First-principles data

[r2SCAN] ScZr3N4 (No. 221), face: (3 1 1): {311} Wulff area fraction = 0.0 %